Formula  Symmetry  Functional  ΔE_f [eV/atom]
PbPo  P63/mmc  r²SCAN+rVV10  -0.30